DFT results

Si-site Ga near the a-SiO<sub>2</sub>/a-InGaZnO<sub>4</sub> interface, 5.7 Å from interface 2 in a-SiO<sub>2</sub>, coordinated by 4 O / TASK (remark: one site in one model; shallow levels aren't counted) / lowest-formation-energy charge state with the Fermi level at the valence band edge of amorphous InGaZnO<sub>4</sub> 1 e / stable charge state at the CBM of amorphous InGaZnO<sub>4</sub> -1 e
Ga-site Mg near the a-Al<sub>2</sub>O<sub>3</sub>/a-InGaZnO<sub>4</sub> interface, 0.2 Å from interface 2 in a-InGaZnO<sub>4</sub>, coordinated by 5 O / HISS (remark: one site in one model; shallow levels aren't counted) / lowest-formation-energy charge state with the Fermi level at the valence band edge of amorphous InGaZnO<sub>4</sub> 1 e / stable charge state at the CBM of amorphous InGaZnO<sub>4</sub> -1 e